Computed values

MnZnP2O7 [C2]; DFT (PBEsol); cell volume per atom 11.0 Å³/atom
CoWF6 [R-3]; PET-OMat-S (machine-learned potential); cell volume per atom 14.8 Å³/atom